First-principles data

## orthorhombic LaYCu₂Hf₄N₈ (Amm2)
DFT-PBEsol results
remark: doubtful: the gap is so narrow that the bands may be crossed or inverted
calculated bandgap energy: 0.09 eV

## tetragonal titanium germanide Ti₂Ge (I4/mcm)
DFT-r2SCAN results
formation enthalpy: -0.62 eV per atom

## Mg4CuZn (I422), (100) surface, 16.4 Å film
r2SCAN+D3(BJ) results
surface energy: 1.27 J/m^2

## BaSn2O3 (C2/c), (110) surface, 10.0 Å film
DFT-PBEsol results
calculated bandgap energy: 1.08 eV

## Te₂As₂Se, two-dimensional structure
r2SCAN+D3(BJ) results
conduction band minimum below the vacuum level: 4.11 eV

## orthorhombic potassium niobium oxide KNbO₃ (Amm2), neutral carbon at an interstitial site (Cᵢ), periodic cell with 30 atoms
DD-RSH-CAM results
calculated width of the largest electronic gap close to EF: 2.395 eV
calculated energy of the lowest unoccupied state relative to the highest occupied state: 2.395 eV

## PdAl4Si (I41/amd), (110) surface, 8.4 Å film
DFT-PBEsol results
DOS within ~0.2 eV of EF: 0.366 states/eV per atom

## orthorhombic Ga₆PAs₃Sb₂ (C222), neutral oxygen at an interstitial site (Oᵢ), supercell size: 24 atoms, reference: pure elements
MACE-MPA-0 (machine-learned potential) results
energy of formation: -1.66 eV

## tetragonal intermetallic Ti₅MoCu₂ (I4/mmm)
EAM (force field) results
second-order elastic constant C44: 77.74 GPa
Poisson's ratio (Voigt–Reuss–Hill average): 0.332
polycrystalline longitudinal sound velocity: 5.462 km/s
shear sound speed (polycrystalline): 2.742 km/s
Debye temperature from elastic constants: 362.9 K

## AgPt3Au4Al8 (P1)
DFT-HSE06 results
volume: 16.6 Å³ per atom

## sanguite (KCuCl₃) (P2₁/c), (010)-oriented surface, 13.7 Å slab
DFT-PBEsol results
remark: not the ground state
largest local magnetic moment (spin contribution): 0.489 Bohr magnetons

## Hf5Zr2N7 (I4/mmm), Pb substituting for Hf (site 1 of 3), 10% Pb
r2SCAN+SOC results
DOS within ~0.4 eV of EF: 0.299 states/eV per atom

## scandium sulfide Sc₂S₃, bismuth substitutional on sulfur (Bi_S) (3-fold site) in a sheet, sublattice concentration 1/21
DFT-HSE06 results
remark: doubtful
E_vac − E_VBM: 5.78 eV

## trigonal Zr₆NO (P3̄1c)
HSE12s results
DOS within ~0.4 eV of EF: 0.472 states/eV per atom

## YAu2Ga2 (P4/nmm)
DFT-PBEsol results
volume: 19.2 Å³ per atom

## trigonal intermetallic HfTa₃Mn₈ (P3m1), cobalt substitutional on manganese (Co_Mn) (site 4 of 4), dopant: Co, 4.17%
r2SCAN+rVV10 results
remark: doubtful: the cells may be in different spin or electronic states, so their differences needn't come from the stated change
DOS within ~0.4 eV of EF: 0.843 states/eV per atom
spin polarization near EF: 5.35 %
total spin moment per cell: 28.87 Bohr magnetons